{"compound": "LaAlSi", "space_group": "I41md", "system": "+1.2% biaxial strain in the (001) plane", "method": "SevenNet-0 (machine-learned potential)", "cell volume per atom [Å^3/atom]": 23.2}
{"compound": "CoPdNi2Si8", "space_group": "Cm", "system": "+0.8% biaxial strain in the (001) plane", "method": "MACE-MPA-0 (machine-learned potential)", "cell volume per atom [Å^3/atom]": 14.1}